DFT results

At the DD-RSH-CAM level, H at the Se position (H_Se) in 3R-indium(II) selenide (substitutional site 3a, coordination number 3 with In ligands, mean bond length at the site 2.65 Å) shows a d_NN(H–In) at q = +1 of 2.04 Å and an off-center distance of the H dopant, charge state +1 of 1.01 Å.